Simulation summary

| compound | system | theory | remark | result |
|---|---|---|---|---|
| an isolated pair of neutral Si and Ca atoms | lowest electronic state found, relative to the separate atoms | scalar-relativistic MP2 | not checked against measurements | interatomic potential at 0.45 Å 896.8 eV; interatomic potential at 0.5 Å 667.2 eV; interatomic potential at 0.6 Å 399.4 eV; interatomic potential at 0.7 Å 261.1 eV; interatomic potential at 0.8 Å 180.9 eV; interatomic potential at 0.9 Å 123.4 eV |
| isolated neutral Sc–Mo atom pair | lowest-energy electronic solution found, vs. two non-interacting atoms | scalar-relativistic Hartree-Fock | not checked against measurements | interatomic potential at 2 Å 3.480 eV |
| isolated neutral Cu–Br atom pair | lowest-energy electronic solution found, vs. two non-interacting atoms | scalar-relativistic r²SCAN | not checked against measurements | interatomic potential at 0.6 Å 897.8 eV; interatomic potential at 0.7 Å 524.2 eV; interatomic potential at 0.8 Å 294.6 eV; interatomic potential at 0.9 Å 168.6 eV; interatomic potential at 1 Å 99.82 eV; interatomic potential at 1.1 Å 60.37 eV |
| isolated neutral Mg–Sc atom pair | lowest-energy electronic solution found, vs. two non-interacting atoms | scalar-relativistic MP2 | not checked against measurements | interatomic potential at 0.45 Å 813.7 eV; interatomic potential at 0.5 Å 596.7 eV; interatomic potential at 0.6 Å 344.2 eV; interatomic potential at 0.7 Å 217.1 eV; interatomic potential at 0.8 Å 147.3 eV; interatomic potential at 0.9 Å 103.6 eV |